Simulation summary

crystal, case, theory, remark, result
amorphous In-Ga-Zn oxide (In:Ga:Zn = 2:3:1), "O atom (bonded to 2 In and 1 Ga; 3.11 Å from the defect) at an O vacancy (charge +2; the missing O was bonded to 2 In and 2 Ga; nearest metals Ga at 2.1 Å, In at 2.3 Å, Ga at 2.4 Å, In at 2.7 Å and Ga at 3.3 Å)", HSE06 on r2SCAN geometries, such values missed their lab check; a learned potential made the glass, electric quadrupole coupling constant C_Q of the O-17 nucleus -4.60 MHz
amorphous indium-gallium oxide (3:1 In:Ga), "O atom (bonded to 2 In and 1 Ga; 3.58 Å from the defect) at interstitial H (charge -1; as H on metal; nearest metals In at 1.8 Å, In at 2.0 Å, Ga at 2.9 Å, In at 3.1 Å and In at 3.3 Å)", HSE06 on r2SCAN geometries, such values missed their lab check; a learned potential made the glass; usually not the lowest form at this charge, electric quadrupole coupling constant C_Q of the O-17 nucleus 5.50 MHz
amorphous indium-gallium oxide (2:1 In:Ga), "O atom (bonded to 4 In; 3.12 Å from the defect) at an O vacancy (charge +2; the missing O was bonded to 4 In; nearest metals In at 2.3 Å, In at 2.4 Å, In at 2.5 Å, In at 2.8 Å and In at 3.0 Å)", r2SCAN meta-GGA, such values missed their lab check; a learned potential made the glass, electric quadrupole coupling constant C_Q of the O-17 nucleus 3.99 MHz; quadrupolar asymmetry 0.43
"amorphous mixed oxide of indium, gallium and zinc in the atomic proportions 3:2:1", "O atom (bonded to 1 In and 2 Ga; 2.29 Å from the defect) at interstitial H (charge -1; as H on metal; nearest metals In at 1.8 Å, Ga at 1.9 Å, Ga at 2.3 Å, In at 2.6 Å and Ga at 3.7 Å)", HSE06 on r2SCAN geometries, such values missed their lab check; a learned potential made the glass; usually not the lowest form at this charge; includes a lasting rearrangement of the glass, electric quadrupole coupling constant C_Q of the O-17 nucleus 4.23 MHz
a-InGaZnO4 model prepared by cooling at 3 K/ps, "O atom (bonded to 3 In; 2.22 Å from the defect) at interstitial H (charge -1; as a hydroxyl; nearest metals Zn at 2.5 Å, In at 2.6 Å, In at 2.7 Å, In at 2.7 Å and In at 2.7 Å)", LAK on r2SCAN geometries, "such values missed their lab check; a learned potential made the glass; metals trap two of the electrons, and in HSE06 such forms are almost never as stable as charge +1; includes a lasting rearrangement of the glass", electric quadrupole coupling constant C_Q of the O-17 nucleus 4.76 MHz
"amorphous mixed oxide of indium, gallium and zinc in the atomic proportions 2:1:3", "O atom (bonded to 2 In and 2 Zn; 3.59 Å from the defect) at interstitial H (charge +1; as a hydroxyl; nearest metals Zn at 2.4 Å, Ga at 2.4 Å, In at 2.4 Å, Zn at 2.6 Å and In at 2.7 Å)", r2SCAN meta-GGA, such values missed their lab check; a learned potential made the glass; includes a lasting rearrangement of the glass, electric quadrupole coupling constant C_Q of the O-17 nucleus 6.17 MHz; quadrupolar asymmetry 0.29
amorphous Ga-Zn oxide (Ga:Zn = 1:2), "O atom (bonded to 2 Ga and 1 Zn at 1.82 to 1.95 Å), defect-free, quenched sample 3", HSE06 on r2SCAN geometries, such values missed their lab check; a learned potential made the glass, electric quadrupole coupling constant C_Q of the O-17 nucleus 5.06 MHz
amorphous In-Zn oxide (In:Zn = 2:1), "O atom (bonded to 3 In and 1 Zn; 2.60 Å from the defect) at an O vacancy (charge +2; the missing O was bonded to 4 In and 1 Zn; nearest metals Zn at 2.3 Å, In at 2.4 Å, In at 2.4 Å, In at 2.5 Å and In at 2.8 Å)", LAK on r2SCAN geometries, such values missed their lab check; a learned potential made the glass; includes a lasting rearrangement of the glass, electric quadrupole coupling constant C_Q of the O-17 nucleus -1.13 MHz
amorphous Ga-Zn oxide (Ga:Zn = 5:1), "O atom (bonded to 3 Ga; 3.23 Å from the defect) at an O vacancy (charge 0; the missing O was bonded to 3 Ga; nearest metals Ga at 1.4 Å, Ga at 1.6 Å, Ga at 2.6 Å, Ga at 3.3 Å and Ga at 3.3 Å)", LAK on r2SCAN geometries, such values missed their lab check; a learned potential made the glass; includes a lasting rearrangement of the glass, electric quadrupole coupling constant C_Q of the O-17 nucleus 5.21 MHz
amorphous gallium-zinc oxide (1:5 Ga:Zn), "O atom (bonded to 4 Zn; 3.20 Å from the defect) at an O vacancy holding one H (charge +1; as H on metal; the missing O was bonded to 4 Zn; nearest metals Zn at 1.8 Å, Zn at 1.9 Å, Zn at 2.6 Å, Zn at 2.7 Å and Zn at 3.1 Å)", r2SCAN meta-GGA, such values missed their lab check; a learned potential made the glass, electric quadrupole coupling constant C_Q of the O-17 nucleus 2.55 MHz; quadrupolar asymmetry 0.49
amorphous Ga-Zn oxide (Ga:Zn = 1:1), "O atom (bonded to 3 Ga at 1.83 to 1.92 Å), defect-free, quenched sample 8", HSE06 on r2SCAN geometries, such values missed their lab check; a learned potential made the glass, electric quadrupole coupling constant C_Q of the O-17 nucleus 5.33 MHz
amorphous gallium-zinc oxide (2:1 Ga:Zn), "O atom (bonded to 2 Ga and 1 Zn; 2.86 Å from the defect) at an O vacancy holding two H (charge 0; as two H on metals; the missing O was bonded to 3 Ga; nearest metals Ga at 1.8 Å, Ga at 2.1 Å, Ga at 2.2 Å, Zn at 3.4 Å and Ga at 3.5 Å)", HSE06 on r2SCAN geometries, such values missed their lab check; a learned potential made the glass, electric quadrupole coupling constant C_Q of the O-17 nucleus 5.92 MHz
amorphous indium-zinc oxide (1:1 In:Zn), "O atom (bonded to 3 In and 1 Zn; 2.79 Å from the defect) at an O vacancy (charge 0; the missing O was bonded to 4 In; nearest metals In at 1.4 Å, In at 2.0 Å, In at 2.4 Å, In at 2.5 Å and Zn at 3.3 Å)", HSE06 on r2SCAN geometries, such values missed their lab check; a learned potential made the glass, electric quadrupole coupling constant C_Q of the O-17 nucleus 3.27 MHz
amorphous In-Ga-Zn oxide (In:Ga:Zn = 1:3:2), "O atom (bonded to 1 In, 1 Ga and 2 Zn; 3.75 Å from the defect) at an O vacancy with one H 2.6 Å away (charge -1; as H on metal; the missing O was bonded to 1 Ga and 3 Zn; the metals nearest to the vacant site are Ga at 1.5 Å, Zn at 1.7 Å, Zn at 1.8 Å, Zn at 3.0 Å and Ga at 3.3 Å)", r2SCAN meta-GGA, "such values missed their lab check; a learned potential made the glass; metals trap two of the electrons, and in HSE06 such forms are almost never as stable as charge +1; the sign means little, as η is near 1", electric quadrupole coupling constant C_Q of the O-17 nucleus -1.51 MHz; quadrupolar asymmetry 0.94
amorphous indium-zinc oxide (1:3 In:Zn), "O atom (bonded to 5 Zn; to 4 Zn without the defect; 2.71 Å from the defect) at an O vacancy (charge +2; the missing O was bonded to 4 Zn; nearest metals Zn at 1.5 Å, Zn at 1.9 Å, Zn at 2.8 Å, Zn at 2.9 Å and Zn at 3.0 Å)", LAK on r2SCAN geometries, such values missed their lab check; a learned potential made the glass; includes a lasting rearrangement of the glass, electric quadrupole coupling constant C_Q of the O-17 nucleus -2.98 MHz
amorphous In-Ga-Zn oxide (In:Ga:Zn = 1:4:1), "O atom (bonded to 1 In and 2 Ga; 3.86 Å from the defect) at interstitial H (charge +1; as a hydroxyl; nearest metals Ga at 2.4 Å, Ga at 2.4 Å, Ga at 2.7 Å, In at 3.1 Å and Ga at 3.1 Å)", r2SCAN meta-GGA, such values missed their lab check; a learned potential made the glass, electric quadrupole coupling constant C_Q of the O-17 nucleus 4.94 MHz; quadrupolar asymmetry 0.48
"amorphous mixed oxide of indium, gallium and zinc in the atomic proportions 5:1:3", "O atom (bonded to 2 In and 1 Ga at 1.81 to 2.16 Å), melt-quench model no. 5, without defects", HSE06 on r2SCAN geometries, such values missed their lab check; a learned potential made the glass, electric quadrupole coupling constant C_Q of the O-17 nucleus 5.51 MHz
amorphous In2O3, "O atom (bonded to 3 In; 2.69 Å from the defect) at interstitial H (charge -1; as a hydroxyl; nearest metals In at 2.6 Å, In at 2.7 Å, In at 2.8 Å, In at 3.5 Å and In at 3.6 Å)", r2SCAN meta-GGA, "such values missed their lab check; a learned potential made the glass; the structure isn't a minimum in HSE06; it may ionize in a larger cell; metals trap two of the electrons, and in HSE06 such forms are almost never as stable as charge +1; includes a lasting rearrangement of the glass", electric quadrupole coupling constant C_Q of the O-17 nucleus 5.46 MHz; quadrupolar asymmetry 0.39
amorphous indium-zinc oxide (5:1 In:Zn), "O atom (bonded to 3 In and 1 Zn at 2.06 to 2.21 Å), melt-quench model no. 5, without defects", r2SCAN meta-GGA, such values missed their lab check; a learned potential made the glass, electric quadrupole coupling constant C_Q of the O-17 nucleus 2.74 MHz; quadrupolar asymmetry 0.31
amorphous indium-gallium oxide (1:1 In:Ga), "O atom (bonded to 1 In and 2 Ga at 1.83 to 2.16 Å), melt-quench model no. 8, without defects", r2SCAN meta-GGA, such values missed their lab check; a learned potential made the glass, electric quadrupole coupling constant C_Q of the O-17 nucleus 5.19 MHz; quadrupolar asymmetry 0.03
amorphous indium-zinc oxide (1:2 In:Zn), "O atom (bonded to 1 In and 3 Zn; 2.90 Å from the defect) (the lower in coupling of 2 such) at an O vacancy holding two H (charge +2; as one H on metal and a hydroxyl; the missing O was bonded to 1 In and 3 Zn; nearest metals Zn at 1.9 Å, Zn at 2.0 Å, In at 2.2 Å, Zn at 2.2 Å and Zn at 2.8 Å)", r2SCAN meta-GGA, "such values missed their lab check; a learned potential made the glass; the sign means little, as η is near 1", electric quadrupole coupling constant C_Q of the O-17 nucleus -1.50 MHz; quadrupolar asymmetry 0.90
amorphous In-Ga oxide (In:Ga = 1:2), "O atom (bonded to 2 In and 1 Ga; to 3 In and 1 Ga without the defect; 2.79 Å from the defect) at an O vacancy (charge +2; the missing O was bonded to 2 In and 1 Ga; nearest metals In at 2.1 Å, Ga at 2.2 Å, In at 2.5 Å, In at 2.9 Å and In at 3.1 Å)", LAK on r2SCAN geometries, such values missed their lab check; a learned potential made the glass; includes a lasting rearrangement of the glass, electric quadrupole coupling constant C_Q of the O-17 nucleus 3.55 MHz
amorphous In-Ga-Zn oxide (In:Ga:Zn = 1:1:2), "O atom (bonded to 2 In and 1 Ga; 3.56 Å from the defect) at an O vacancy holding one H (charge -1; as H on metal; the missing O was bonded to 1 In, 1 Ga and 2 Zn; nearest metals In at 1.6 Å, Ga at 1.6 Å, Zn at 2.5 Å, Ga at 2.9 Å and Zn at 2.9 Å)", LAK on r2SCAN geometries, "such values missed their lab check; a learned potential made the glass; metals trap two of the electrons, and in HSE06 such forms are almost never as stable as charge +1; the sign means little, as η is near 1", electric quadrupole coupling constant C_Q of the O-17 nucleus -3.78 MHz
"amorphous mixed oxide of indium, gallium and zinc in the atomic proportions 5:1:6", "O atom (bonded to 1 In and 3 Zn; 2.94 Å from the defect) at an O vacancy holding one H (charge +1; as H on metal; the missing O was bonded to 2 In and 2 Zn; nearest metals In at 1.8 Å, In at 2.1 Å, Zn at 2.4 Å, Zn at 2.7 Å and Zn at 2.9 Å)", r2SCAN meta-GGA, such values missed their lab check; a learned potential made the glass; includes a lasting rearrangement of the glass, electric quadrupole coupling constant C_Q of the O-17 nucleus -1.84 MHz; quadrupolar asymmetry 0.42